Simulation summary

two-atom system of uncharged As and In in free space, lowest electronic state found, relative to the separate atoms by scalar-relativistic CCSD(T) (remark: not checked against measurements) => E_int at R = 2.2 Å -0.772 eV, E_int at R = 2.4 Å -1.344 eV
two-atom system of uncharged Pd and Sb in free space, lowest electronic state found, relative to the separate atoms by scalar-relativistic LDA (remark: not checked against measurements) => E_int at R = 0.8 Å 644.5 eV, E_int at R = 0.9 Å 403.8 eV, E_int at R = 1 Å 259.4 eV, E_int at R = 1.1 Å 167.9 eV, E_int at R = 1.2 Å 107.4 eV, E_int at R = 1.3 Å 67.40 eV
two-atom system of uncharged B and Mn in free space, lowest electronic state found, relative to the separate atoms by scalar-relativistic CCSD(T) (remark: not checked against measurements; less sure, as one determinant describes the pair poorly) => E_int at R = 0.9 Å 31.00 eV, E_int at R = 1.5 Å 0.666 eV
two-atom system of uncharged S and Au in free space, lowest electronic state found, relative to the separate atoms by scalar-relativistic LDA (remark: not checked against measurements) => E_int at R = 1.3 Å 29.27 eV, E_int at R = 1.4 Å 16.70 eV, E_int at R = 1.5 Å 8.569 eV, E_int at R = 1.6 Å 3.360 eV, E_int at R = 1.8 Å -1.876 eV, E_int at R = 2 Å -3.538 eV
two-atom system of uncharged Cu and Zr in free space, lowest electronic state found, relative to the separate atoms by scalar-relativistic CCSD(T) (remark: not checked against measurements) => E_int at R = 0.8 Å 312.8 eV, E_int at R = 0.9 Å 186.0 eV, E_int at R = 2.2 Å -1.166 eV
two-atom system of uncharged Al and Kr in free space, lowest electronic state found, relative to the separate atoms by scalar-relativistic r2SCAN (remark: not checked against measurements) => E_int at R = 1.1 Å 68.99 eV, E_int at R = 1.2 Å 48.47 eV, E_int at R = 1.3 Å 33.81 eV, E_int at R = 1.4 Å 23.47 eV, E_int at R = 1.5 Å 16.28 eV, E_int at R = 1.6 Å 11.33 eV
an isolated pair of neutral Cu and Hg atoms, lowest electronic state found, relative to the separate atoms by scalar-relativistic ωB97M-V (remark: not checked against measurements) => E_int at R = 0.35 Å 8122.1 eV, E_int at R = 0.4 Å 5543.5 eV, E_int at R = 0.45 Å 3914.4 eV, E_int at R = 0.5 Å 2818.7 eV, E_int at R = 0.6 Å 1486.6 eV, E_int at R = 0.7 Å 821.6 eV
two-atom system of uncharged Si and Ir in free space, lowest electronic state found, relative to the separate atoms by scalar-relativistic ωB97M-V (remark: not checked against measurements) => E_int at R = 0.6 Å 845.9 eV, E_int at R = 0.7 Å 499.0 eV, E_int at R = 0.8 Å 305.5 eV
two-atom system of uncharged H and Sr in free space, lowest electronic state found, relative to the separate atoms by scalar-relativistic Hartree-Fock (remark: not checked against measurements) => E_int at R = 0.05 Å 7321.9 eV, E_int at R = 0.07 Å 4589.8 eV, E_int at R = 0.1 Å 2696.9 eV, E_int at R = 0.125 Å 1880.6 eV, E_int at R = 0.15 Å 1368.8 eV, E_int at R = 0.2 Å 791.5 eV
two-atom system of uncharged K and Os in free space, lowest electronic state found, relative to the separate atoms by scalar-relativistic PBE0 (remark: not checked against measurements; lacks spin-orbit coupling, which matters here) => E_int at R = 1.6 Å 9.165 eV, E_int at R = 1.8 Å 3.572 eV, E_int at R = 2 Å 1.290 eV, E_int at R = 2.2 Å 0.001 eV, E_int at R = 2.4 Å -0.731 eV
two-atom system of uncharged Li and Hg in free space, lowest electronic state found, relative to the separate atoms by scalar-relativistic Hartree-Fock (remark: not checked against measurements) => E_int at R = 0.4 Å 766.4 eV, E_int at R = 0.45 Å 552.5 eV, E_int at R = 0.5 Å 407.5 eV, E_int at R = 0.6 Å 235.7 eV, E_int at R = 0.7 Å 145.2 eV, E_int at R = 0.8 Å 92.90 eV
two-atom system of uncharged C and Ta in free space, lowest electronic state found, relative to the separate atoms by scalar-relativistic MP2 (remark: not checked against measurements) => E_int at R = 0.2 Å 6990.7 eV, E_int at R = 0.25 Å 4249.2 eV, E_int at R = 0.3 Å 2767.4 eV, E_int at R = 0.35 Å 1867.5 eV, E_int at R = 0.4 Å 1290.2 eV, E_int at R = 0.45 Å 913.7 eV